Computed values

Task: estimate the r2SCAN result for Bi6Ti3RuO18 [P1].
Answer: closest Ti–O contact distance 1.74 Å, closest Ru–O contact distance 1.84 Å and closest Bi–O contact distance 2.19 Å

Q: What does r2SCAN give for Cs3 F7 Nb1 [Cm, no. 8]?
A: The μ_Nb is 0.51 μB.

Q: What does r²SCAN+rVV10 shifted to the HSE06 gap give for Cl4 I1 Sb1 [P1, no. 1]?
A: The photon energy hν at the 10 per micron onset of direct absorption is 1.75 eV and the ideal solar conversion efficiency of a 0.5 micron thick PV cell without phonon-assisted absorption is 28.1 %.

Q: What does r²SCAN+rVV10 give for AmO2(H2AsO4)2·H2O [C2/c]?
A: The convex hull distance ΔE_hull is 15 meV atom⁻¹, the atomization energy per atom is 4.12 eV per atom, the mass per unit volume is 4.64 g/cc and the E_form (SOC) is -1.443 eV per atom.

Task: estimate the r2SCAN result for Li1 Mg1 Pt1 Sn1 [F-43m, no. 216].
Answer: mean Li Bader volume 3.5 Å3, mean Mg Bader volume 6.0 Å3, mean Pt Bader volume 32.2 Å3 and mean Sn Bader volume 25.0 Å3

Q: What does r2SCAN give for LaRhPdAl2 [P4/nmm]?
A: The La 5d PDOS per atom integrated over occupied states is 2.0, the EF-referenced center of mass of the occupied La 5d partial DOS is -2.55 eV, the La 4f PDOS per atom integrated over occupied states is 0.2, the EF-referenced center of mass of the occupied La 4f partial DOS is -1.98 eV, the Pd 4d PDOS per atom integrated over occupied states is 9.3 and the EF-referenced center of mass of the occupied Pd 4d partial DOS is -3.70 eV.

Task: estimate the r2SCAN result for Ge2 Pd13 [P-1, no. 2].
Answer: average Pd Bader charge -0.10 e and average Ge Bader charge 0.64 e

Q: What does r2SCAN give for S4 Sn1 Zn2 [P-42m, no. 111]?
A: The convex hull distance ΔE_hull is 48 meV atom⁻¹, the atomization energy per atom is 3.30 eV per atom, the mass per unit volume is 4.02 g/cc and the E_form (SOC) is -0.722 eV per atom.

Q: What does HSE06 give for Ba2BiAlS5 [Pnma]?
A: The computed smallest direct band-gap energy Eg,dir is 3.40 eV, the computed electronic band gap Eg with SOC included is 2.91 eV and the computed direct gap Eg,dir with spin-orbit coupling included is 2.99 eV.

Task: estimate the r2SCAN result for Na4InIr3S8 [R-3m].
Answer: closest Ir–S contact distance 2.41 Å, closest In–S contact distance 2.59 Å and closest Na–S contact distance 2.75 Å

Q: What does r2SCAN give for La2 Pd4 Sb3 Sc1 [P-4m2, no. 115]?
A: The mean La Bader volume is 23.4 Å3, the mean Sc Bader volume is 12.6 Å3, the mean Pd Bader volume is 22.7 Å3 and the mean Sb Bader volume is 25.6 Å3.

Q: What does r2SCAN give for Ca1 Li1 N1 Sn1 [I4mm, no. 107]?
A: The volume-specific absorption cross-section σ_abs/V of a small sphere in H₂O (400–700 nm) is 30 μm²/μm³ and the volume-specific absorption cross-section σ_abs/V of a small sphere in H₂O (700–1350 nm) is 4.7 μm²/μm³.